Q: What does r²SCAN give for TlPN2 (Fd-3m)?
A: The volume is 13.1 Å3/atom.